| Crystal | System | Functional | Remark | E − EV of amorphous InGa3Zn2O8 for the vertical 0 → -1 transition [eV] | Franck-Condon shift in the final state of the 0 → -1 charge transition [eV] | ΔQ = (Σ mi ΔR_i²)^½ between charge states 0 and -1 [amu^½ Å] |
|---|---|---|---|---|---|---|
| In-on-Hf substitutional defect near the amorphous HfO2/amorphous InGa3Zn2O8 heterointerface | a-HfO2 side, 1.5 Å from interface 1, site with 5 O nearest neighbors | HSE06 hybrid DFT | one site in one model; the glass itself may hold the carrier; this method missed its lab check | 2.08 | 1.35 | 4.9 |